tetragonal ScRhAu₂ (P4/mmm), -3% [110] uniaxial strain; PBEsol (remark: without LO-TO splitting); maximum zone-center phonon frequency (no LO-TO splitting): 230 cm⁻¹
HfMo2SiC4 (P3m1); HSE06 (remark: without LO-TO splitting); maximum zone-center phonon frequency (no LO-TO splitting): 789 cm⁻¹
tetragonal In₄NPSbAs (I4̄); PBEsol (remark: without LO-TO splitting); maximum zone-center phonon frequency (no LO-TO splitting): 477 cm⁻¹
tetragonal TiNbMoZn (P4mm), -2% [001] uniaxial strain; r2SCAN (remark: without LO-TO splitting); maximum zone-center phonon frequency (no LO-TO splitting): 285 cm⁻¹
MgTaPt2 (P4/mmm); PET-MAD-S 1.6 (machine-learned potential) (remark: without LO-TO splitting); maximum zone-center phonon frequency (no LO-TO splitting): 289 cm⁻¹
SrZnInGe2 (Imm2); HSE06 (remark: without LO-TO splitting); maximum zone-center phonon frequency (no LO-TO splitting): 218 cm⁻¹
GaBAs2 (P3m1), -1.2% biaxial strain in the (0001) plane; r2SCAN (remark: without LO-TO splitting); maximum zone-center phonon frequency (no LO-TO splitting): 640 cm⁻¹
monoclinic MgCdHgZnS₄ (Pm); PBEsol (remark: without LO-TO splitting); maximum zone-center phonon frequency (no LO-TO splitting): 350 cm⁻¹
RbNaO6 (C2/m); MACE-MPA-0 (machine-learned potential) (remark: doubtful: it relaxed to a cell whose proportions differ from the given one's by over 8%; without LO-TO splitting); maximum zone-center phonon frequency (no LO-TO splitting): 1283 cm⁻¹
monoclinic Rb₄HClBr₂ (P2/m), -3% uniaxial deformation along [001], cell otherwise fixed; PBEsol (remark: without LO-TO splitting); maximum zone-center phonon frequency (no LO-TO splitting): 487 cm⁻¹
monoclinic LiSO₃F (C2/m), -0.75% (001) biaxial strain; HSE06+D3(BJ) (remark: without LO-TO splitting); maximum zone-center phonon frequency (no LO-TO splitting): 1371 cm⁻¹
orthorhombic Ga₃PAsSb (Imm2); r2SCAN (remark: without LO-TO splitting); maximum zone-center phonon frequency (no LO-TO splitting): 338 cm⁻¹
orthorhombic Cs₃TaSe₂Po₂ (Fmm2); HSE06 (remark: without LO-TO splitting); maximum zone-center phonon frequency (no LO-TO splitting): 287 cm⁻¹
rhombohedral Ta₄Re (R3̄m); r2SCAN (remark: without LO-TO splitting); maximum zone-center phonon frequency (no LO-TO splitting): 193 cm⁻¹
rhombohedral CuGaSn₂O₆ (R3); PBEsol (remark: without LO-TO splitting); maximum zone-center phonon frequency (no LO-TO splitting): 609 cm⁻¹
tetragonal CaMg₂Pt₃ (P4/mmm); HSE12 (remark: without LO-TO splitting); maximum zone-center phonon frequency (no LO-TO splitting): 324 cm⁻¹
tetragonal Co₃Ge (I4/mmm); CHGNet 0.3.0 (machine-learned potential) (remark: without LO-TO splitting); maximum zone-center phonon frequency (no LO-TO splitting): 148 cm⁻¹
tetragonal AgZr₆Al (P4/mmm); HSE06 (remark: without LO-TO splitting); maximum zone-center phonon frequency (no LO-TO splitting): 252 cm⁻¹
monoclinic CoAgTe₄ (P2/m); HSE06 (remark: without LO-TO splitting); maximum zone-center phonon frequency (no LO-TO splitting): 257 cm⁻¹
rhombohedral Bi₂S₃ (R3̄c); AM05 (remark: without LO-TO splitting); maximum zone-center phonon frequency (no LO-TO splitting): 282 cm⁻¹
rhombohedral RbYSSe (R3m); r2SCAN (remark: without LO-TO splitting); maximum zone-center phonon frequency (no LO-TO splitting): 256 cm⁻¹
hexagonal PtZn₂Ge (P6₃/mmc); PET-OMat-S (machine-learned potential) (remark: without LO-TO splitting); maximum zone-center phonon frequency (no LO-TO splitting): 207 cm⁻¹
monoclinic Na₂In₃Br₅ (C2/m); PBEsol (remark: without LO-TO splitting); maximum zone-center phonon frequency (no LO-TO splitting): 157 cm⁻¹
tetragonal MgHg₂WN₄ (I4̄2m); PET-MAD-S 1.6 (machine-learned potential) (remark: without LO-TO splitting); maximum zone-center phonon frequency (no LO-TO splitting): 848 cm⁻¹
trigonal InGeS₃ (P3̄1m); rVV10 (remark: without LO-TO splitting); maximum zone-center phonon frequency (no LO-TO splitting): 335 cm⁻¹
monoclinic Pb₆SSe₃Te₂ (C2/m); r2SCAN (remark: without LO-TO splitting); maximum zone-center phonon frequency (no LO-TO splitting): 161 cm⁻¹
rhombohedral La₄Hg₃Ga (R3̄m); PBEsol (remark: without LO-TO splitting); maximum zone-center phonon frequency (no LO-TO splitting): 117 cm⁻¹
tetragonal Ta₂NbSn₂ (P4/mbm); r2SCAN (remark: without LO-TO splitting); maximum zone-center phonon frequency (no LO-TO splitting): 248 cm⁻¹
tetragonal LiSr₂AgO₄ (P4/mmm), +3% [001] uniaxial strain; PBEsol (remark: without LO-TO splitting); maximum zone-center phonon frequency (no LO-TO splitting): 588 cm⁻¹
tetragonal CoPdP (P4/nmm); SevenNet-0 (machine-learned potential) (remark: without LO-TO splitting); maximum zone-center phonon frequency (no LO-TO splitting): 383 cm⁻¹
tetragonal LaTi₂Ga₂ (I4/mmm); PBEsol (remark: without LO-TO splitting); maximum zone-center phonon frequency (no LO-TO splitting): 233 cm⁻¹
Cd2Sn2P3Sb (C2), +1.5% biaxial strain in the (010) plane; r2SCAN (remark: without LO-TO splitting); maximum zone-center phonon frequency (no LO-TO splitting): 320 cm⁻¹